Simulation summary

DFT-r2SCAN predicts that the Mo_Cu-C_i pair in Cu (space group Fm3̄m, No. 225) (108-site supercell, 1.88 Å apart, sharing 4 host neighbours, C beside 5 Cu) has a shortest C-Cu interatomic distance of 1.91 angstrom.